DFT results

ordered Ga0.5Al0.5N in R3m, no. 160, +3% biaxial strain in the (0001) plane, other dimensions held; PET-MAD-S 1.6 (machine-learned potential); strain energy Es: 29.60 meV atom⁻¹; mean in-plane stress σ∥ (positive = tensile): 13.64 GPa
BaSrHfZrO6 in F-43m, no. 216, -2% biaxial strain in the (001) plane; SevenNet-l3i5 (machine-learned potential); strain energy Es: 13.83 meV atom⁻¹; mean in-plane stress σ∥ (positive = tensile): -7.805 GPa
HfSnS2Se2 in P3m1, no. 156, -3% biaxial strain in the (0001) plane; PBE+D3(BJ); strain energy Es: 20.77 meV atom⁻¹; mean in-plane stress σ∥ (positive = tensile): -4.955 GPa
TaNb2V3N6 in Pm, no. 6, -3% uniaxial strain along [010], other dimensions held; PET-OMat-S (machine-learned potential); strain energy Es: 18.73 meV atom⁻¹; uniaxial normal stress (compression negative): -20.94 GPa
Cd2Hg2S3Se in P3m1, no. 156, +1% biaxial strain in the (10-10) plane; LDA; strain energy Es: 1.121 meV atom⁻¹; mean in-plane stress σ∥ (positive = tensile): 0.706 GPa
MoReS2Te2 in Imm2, no. 44, +3% biaxial strain in the (001) plane, other dimensions held; PBE; strain energy Es: 15.43 meV atom⁻¹; mean in-plane stress σ∥ (positive = tensile): 3.438 GPa
InAlO3 in Cm, no. 8, +1% biaxial strain in the (010) plane; MACE-MPA-0 (machine-learned potential); strain energy Es: 1.946 meV atom⁻¹; mean in-plane stress σ∥ (positive = tensile): 2.613 GPa
ordered Al0.25Ga0.75P in P-43m, no. 215, +2.4% biaxial strain in the (001) plane; PET-MAD-S 1.6 (machine-learned potential); strain energy Es: 8.708 meV atom⁻¹; mean in-plane stress σ∥ (positive = tensile): 2.815 GPa
TiW in P21/m, no. 11, +1% biaxial strain in the (001) plane; EAM (force field); strain energy Es: 3.497 meV atom⁻¹; mean in-plane stress σ∥ (positive = tensile): 3.255 GPa
YSc3AlN5 in Imm2, no. 44, +2.4% biaxial strain in the (010) plane, other dimensions held; MACE-MPA-0 (machine-learned potential); strain energy Es: 18.80 meV atom⁻¹; mean in-plane stress σ∥ (positive = tensile): 10.17 GPa
Li2BiSbO6 in R3, no. 146, +1.6% biaxial strain in the (0001) plane; PET-OMAD-S (machine-learned potential); strain energy Es: 4.889 meV atom⁻¹; mean in-plane stress σ∥ (positive = tensile): 4.076 GPa
YSc2Al2N5 in R3m, no. 160, +1.5% biaxial strain in the (10-10) plane, other dimensions held; MACE-MPA-0+D3(BJ) (machine-learned potential); strain energy Es: 7.352 meV atom⁻¹; mean in-plane stress σ∥ (positive = tensile): 7.110 GPa
ordered Sc0.75Al0.25N in Pm, no. 6, -3% biaxial strain in the (010) plane; SCAN (remark: doubtful: it includes the strain energy of another functional's geometry); strain energy Es: 10.08 meV atom⁻¹
cubic antiperovskite Ba3NAs, +0.5% uniaxial strain along [111]; r2SCAN; strain energy Es: 0.126 meV atom⁻¹; uniaxial normal stress (compression negative): 0.312 GPa
CdZn2O3 in Cm, no. 8, +0.75% uniaxial strain along [100]; PBE+D3; strain energy Es: 0.195 meV atom⁻¹; uniaxial normal stress (compression negative): 0.638 GPa
TiRuO4 in Cmmm, no. 65, +3.6% shear strain between [001] and [010]; CHGNet 0.3.0 (machine-learned potential); strain energy Es: 1.497 meV atom⁻¹; shear stress σs: 1.760 GPa
rocksalt silver(I) fluoride, -2.4% uniaxial strain along [001]; optB88-vdW; strain energy Es: 1.222 meV atom⁻¹; uniaxial normal stress (compression negative): -1.148 GPa
Lu2CoRu5B4 in Cmmm, +1% biaxial strain in the (010) plane; PET-OMAD-S (machine-learned potential); strain energy Es: 2.535 meV atom⁻¹; mean in-plane stress σ∥ (positive = tensile): 3.237 GPa
copper indium diselenide in P3m1, no. 156, +1% biaxial strain in the (0001) plane; PBEsol; strain energy Es: 1.587 meV atom⁻¹; mean in-plane stress σ∥ (positive = tensile): 1.116 GPa
ordered Ge0.75Si0.25 in R-3m, no. 166, +1% biaxial strain in the (0001) plane; SevenNet-0 (machine-learned potential); strain energy Es: 1.226 meV atom⁻¹; mean in-plane stress σ∥ (positive = tensile): 0.843 GPa
ordered W0.75Mo0.25S2 in Imm2, no. 44, +0.75% shear strain between [100] and [010]; PET-MAD-S 1.6+D3(BJ) (machine-learned potential); strain energy Es: 0.044 meV atom⁻¹; shear stress σs: 0.122 GPa
wurtzite gallium antimonide in P63mc, no. 186, +0.5% biaxial strain in the (0001) plane; r2SCAN; strain energy Es: 0.423 meV atom⁻¹; mean in-plane stress σ∥ (positive = tensile): 0.649 GPa
NiAs-type MoN in P63/mmc, -1% uniaxial strain along [1-100]; PBE; strain energy Es: 1.555 meV atom⁻¹; uniaxial normal stress (compression negative): -4.770 GPa
MgZn5O6 in P3m1, +0.8% biaxial strain in the (10-10) plane; PBE; strain energy Es: 0.833 meV atom⁻¹; mean in-plane stress σ∥ (positive = tensile): 1.429 GPa
MoAl2 in I41/amd, no. 141, +2% biaxial strain in the (001) plane; PET-OMAD-S (machine-learned potential); strain energy Es: 7.540 meV atom⁻¹; mean in-plane stress σ∥ (positive = tensile): 4.012 GPa
Mg2AsO5 in Pnnm, no. 58, -3% uniaxial strain along [010], other dimensions held; SevenNet-0 (machine-learned potential); strain energy Es: 3.935 meV atom⁻¹; uniaxial normal stress (compression negative): -3.096 GPa
rutile-type silicon dioxide, +4.5% uniaxial strain along [110]; PBEsol; strain energy Es: 23.61 meV atom⁻¹; uniaxial normal stress (compression negative): 20.41 GPa
rutile GeO2 in P42/mnm, +1% biaxial strain in the (001) plane; PET-MAD-S 1.6 (machine-learned potential); strain energy Es: 2.134 meV atom⁻¹; mean in-plane stress σ∥ (positive = tensile): 3.584 GPa
InGa2AlSe6 in R3, no. 146, -1.6% biaxial strain in the (0001) plane; PET-MAD-S 1.6 (machine-learned potential); strain energy Es: 5.366 meV atom⁻¹; mean in-plane stress σ∥ (positive = tensile): -2.479 GPa
SiGeC14 in Imm2, +1.5% biaxial strain in the (100) plane; GFN1-xTB (tight binding); strain energy Es: 8.419 meV atom⁻¹; mean in-plane stress σ∥ (positive = tensile): 12.31 GPa
indium(III) phosphide, +2.4% shear strain between [110] and [001]; GFN1-xTB (tight binding); strain energy Es: 1.606 meV atom⁻¹; shear stress σs: 0.810 GPa
Pb2ZrTiO6 in I4mm, +2.4% uniaxial strain along [001]; PBEsol; strain energy Es: 1.352 meV atom⁻¹; uniaxial normal stress (compression negative): 1.407 GPa